DFT results

Within PBE, neutral V_Te in altaite (lead monotelluride) (32-atom cell, Te-rich) (remark: doubtful: it includes the strain energy of another functional's geometry) is found to have a formation energy of 2.04 eV.
Within PBE, neutral Al_As (site 4 of 4) in Al3As2Sb (space group P3m1, no. 156) (36-atom cell, from the pure elements) is found to have a formation energy of 3.19 eV.